crystal  space group  system  method  remark  result
aqueous [SnCl(OH)4(H2O)]⁻/[SnCl(OH)2]⁻ redox couple (reduction consumes 2 H⁺ and 2 e⁻ and releases 3 H2O)  -  -  LC-ωPBE-D3(BJ)/SMD//B3LYP-D4 with no outer waters  the same calculation in ωB97M-V/SMD missed its lab check; the method's mean absolute error on like measurements is 0.44 V  standard reduction potential vs. SHE 0.25 V
hydroxylated (0001) surface of α-quartz SiO2 with 9.7 geminal Si-OH groups per nm²  -  etch step (*O)Si(OH)3 + HF(g) → *OH + SiF(OH)3(g) (HF breaking the last Si-O back bond; once the site has reacted with 1 H2O), 1.44 nm² cell  transition-state theory on HSE06-D3(BJ)//r2SCAN+rVV10  r2SCAN+rVV10 missed its lab check on barriers  base-10 logarithm of the reaction rate in s⁻¹ per unoccupied site, starting from the gaseous reactant at 1 Torr and 25 °C -14.1; base-10 logarithm of the reaction rate in s⁻¹ per unoccupied site, starting from the gaseous reactant at 1 Torr and 250 °C -7.1; base-10 logarithm of the reaction rate in s⁻¹ per unoccupied site, starting from the gaseous reactant at 1 Torr and 600 °C -3.4; common logarithm of the rate coefficient in s⁻¹ for crossing the barrier from the adsorbed state at 25 °C -8.4; common logarithm of the rate coefficient in s⁻¹ for crossing the barrier from the adsorbed state at 250 °C 0.2
the reaction BOH* → OH* + B* on Mo(111)  -  -  rev-vdW-DF2  not checked against measurements  surface reaction energy ΔE, each adsorbate in its own cell -0.01 eV
bare W(110) surface  -  Ru atom (in C8H10O2Ru; bonded to 6 C, and to 2 W of the surface) of reacted tricarbonyl(2,3-dimethylbutadiene)ruthenium (split into C8H10O2Ru (on W) and CO (on W)), coverage 0.88 per nm²  r2SCAN+rVV10  other products may be lower  length of the shortest ruthenium–carbon bond 2.03 Å; maximum Ru–C bond length 2.25 Å; min. Ru-W bond length (to surface) 2.53 Å; maximum bond length r_max(Ru–W_surf) 2.75 Å; height z (z = 0 at the top heavy atom of the adsorbate-free surface) 2.1 Å
amorphous 2:2:1 indium-gallium-zinc oxide  -  O atom (bonded to 3 Ga at 1.85 to 2.04 Å), defect-free, quenched sample 6  DFT-r2SCAN  such values missed their lab check; a learned potential made the glass; the sign means little, as η is near 1  electric quadrupole coupling constant C_Q of the O-17 nucleus 5.15 MHz; EFG tensor asymmetry 0.90
AsF2⁻ + Cl dissociation channel of electron attachment to an isolated AsF2Cl molecule  -  -  PBE0-D3(BJ)//ωB97X-D3(BJ)  not checked against measurements  thermodynamic energy threshold E_thr at 0 K 2.40 eV
carbon (C)  #227  intrinsic stacking fault on (111), under 3% compressive strain along the plane's normal, counting the work against that constant stress  DFT-r2SCAN  -  dilatation normal to the fault plane 0.066 Å
a shorted capacitor of tetragonal (P4mm) KNbO3 (001) between Ag(001) electrodes  -  16 cation planes thick, ending in NbO2 below and KO above, fcc Ag strained to fit the film, abrupt single-domain model, polarized toward the top interface, reached by spontaneous reversal from the opposite polarity  LDA on r2SCAN+rVV10 geometries  not checked against measurements; sensitive to the k-mesh; carriers spilled into the film in r2SCAN+rVV10, so barriers and fields reflect a pinned band edge, not the interface  out-of-plane electric field in the film (negative when opposite to the polarization) 3.5 MV/cm
SiH3(NMe2) adsorbed on bare anatase TiO2(101)  -  coverage 0.86 per nm², intact  r2SCAN+rVV10  -  deformation energy of the substrate 0.27 eV; E(adsorbate in adsorbed geometry) − E(relaxed free adsorbate) 0.20 eV; adsorbate-surface interaction energy E_int at the adsorbed geometry -1.64 eV; nonlocal dispersion contribution to the adsorption energy -0.40 eV
bare NiAl(110)  -  surface Al atom (bonded to 6 Ni and 2 Al, and to O of the adsorbate; 0.2 Å above the adsorbate-free surface's top heavy atom) beside intact adsorbed acetic acid, coverage 1.08 per nm²  RPBE ΔSCF on r2SCAN+rVV10 geometries  its lab check passed, but had no case like this; its calibration, in a metal, may not carry over; at best metastable, as a reacted form is lower  binding energy of the Al 2p3/2 photoemission line (zero at the Fermi level, calibrated using one measured line) 72.97 eV
monoclinic (P21/c) ZrO2 with Al on 12.5% of the cation sites and W on 6.25% of the cation sites  -  stress-free, one quasi-random Zr26Al4W2O64 cell  DFT-HSE06  not checked against measurements  tr(ε∞)/3 4.45
the gas-phase dissociative ionization e⁻ + BiMe3 → BiMe2 + CH3⁺ + 2 e⁻  -  -  PBE0-D3(BJ)//ωB97X-D3(BJ)  not checked against measurements  thermodynamic energy threshold E_thr at 0 K 12.14 eV
alpha-germanium monoselenide  -  As replacing Se (As_Se), with the pure elements as reservoirs  DFT-HSE06  not checked against measurements  formation energy with the Fermi level at midgap 0.94 eV; ground-state defect charge for EF − EV = Eg/2 -1 e; defect formation energy at the valence band maximum (q = 0) 1.46 eV; defect formation energy at the valence band maximum (q = -1) 1.62 eV
low-density amorphous structure of InGaZnO4 at 5.53 grams per cubic centimetre  -  Ga atom (bonded to 5 O at 1.89 to 2.14 Å), defect-free, quenched sample 3  HSE06 on r2SCAN geometries  such values missed their lab check; a learned potential made the glass  ⁷¹Ga quadrupolar coupling constant C_Q 12.2 MHz
diffusion of the Sc self-interstitial along the coincidence interface of Al3Sc(111) with Ti-terminated TiN(111)  -  matched at 1:4 surface cells, rotated by 0°, TiN strained by -3.4% and -3.4%  RPBE  the same calculation in r2SCAN missed its lab check; an idealized interface; a path might leave an antisite behind; may depend on the cell's width; the defect's lowest form includes an antisite, and might come apart  lowest activation energy for migration along the boundary minus that in the bulk 0.12 eV; migration barrier in the easiest direction minus the bulk's, plus the segregation energy -0.36 eV
decomposition of adsorbed SiOC(CH3)(CHC(CH3)(O)) to adsorbed acetylacetonate and adsorbed atomic silicon on the (211) surface of rhodium  -  acac: acetylacetonate  RPBE//rev-vdW-DF2  -  Ea from the adsorbed reactant 0.93 eV
SiH3* → SiH2* + H* on Ru(10-11)  -  -  harmonic transition-state theory on optB88-vdW//rev-vdW-DF2  the same calculation in rev-vdW-DF2 missed its lab check on barriers  common logarithm of the rate constant of the back reaction in s⁻¹ per site, at 300 °C and unit coverages 10.8
γ-ZrNiH3  -  r2SCAN structure, axes a < c < b  HSE06 + Boltzmann transport with a constant mean free path  the same calculation in r2SCAN missed its lab check; a component's sign depends on the scattering that is assumed  ordinary Hall effect (OHE) coefficient in a weak a-axis magnetic field at 295 K (negative for electrons) -0.052 ×10⁻¹⁰ m³/C; normal Hall coefficient at 295 K (low field along b, negative for n-type conduction) 0.277 ×10⁻¹⁰ m³/C; ordinary Hall resistivity per unit field ρH/B at 295 K for weak B along c (negative for electron-like conduction) 0.416 ×10⁻¹⁰ m³/C; direction-averaged ordinary low-field Hall coefficient RH at 295 K (negative for electrons) 0.214 ×10⁻¹⁰ m³/C
bare (10-10) face of AlN  -  Al atom (in CH3AlCl; bonded to C and Cl, and to 2 N and Al of the surface) of reacted AlMe2Cl (split into CH3AlCl (on Al and N) and CH3 (on Al)), coverage 1.08 per nm²  PBEsol ΔSCF on r2SCAN+rVV10 geometries  its lab check passed, but had no case like this; its calibration, in a metal, may not carry over; other products may be lower  Al 2p3/2 core-level binding energy (CLBE, from the surface's pre-adsorption vacuum level, aligned to one measured peak) 78.75 eV
vapor-phase conversion of TaCl5 and AlI3 into TaCl4I and AlClI2 by exchange of ligands  -  -  ωB97M-V//ωB97X-D3(BJ)  not checked against measurements  ΔH_rxn at 298 K 5.1 kJ mol⁻¹; Gibbs free energy of the products relative to the reactants at 100 °C and 1 bar -2.2 kJ mol⁻¹; Gibbs free energy of the products relative to the reactants at 200 °C and 1 bar -4.2 kJ mol⁻¹; Gibbs free energy of the products relative to the reactants at 300 °C and 1 bar -6.2 kJ mol⁻¹; Gibbs free energy of the products relative to the reactants at 400 °C and 1 bar -8.2 kJ mol⁻¹
OH-covered wurtzite CoO(0001) (5.7 bridging OH/nm²) as a model for the native oxide on Co  -  reaction MoF6 → MoF5* + F*, 1.40 nm² cell, gas at 10 Pa  transition-state theory on rev-vdW-DF2//r2SCAN+rVV10  this method missed its lab check on sticking probabilities; a higher saddle may lie on the way; a lower path may exist; other bonds change too; the saddle may be that of another motion; this method nearly closes the oxide's gap  log10 of the reaction probability per impingement at T = 250 °C 0.0
wurtzite AlN co-doped with Mg (16.7% of cation sites) and Hf (16.7% of cation sites)  -  (0001) film at -3% biaxial strain, one quasi-random Al32Mg8Hf8N48 cell  DFT-r2SCAN  not checked against measurements  √(C33^D/ρ) 8.23 km/s
polar orthorhombic (Pca21) Hf0.5Zr0.5O2 with Co on 3.12% of the cation sites and compensating vacancies on 1.56% of the O sites  -  stress-free, one quasi-random Zr16Hf15CoO63 cell, lowest unconstrained path found for polarization reversal in 32 formula units  DFT-r2SCAN  not checked against measurements  energy barrier for polarization reversal 45.4 meV per formula unit
gas-phase AlF3···SiH2Cl2 adduct formed prior to ligand exchange to AlHF2 and SiHCl2F  -  singlet  PW6B95-D3(BJ)//ωB97X-D3(BJ)  not checked against measurements  ΔH(298 K) relative to separated reactants -60.4 kJ mol⁻¹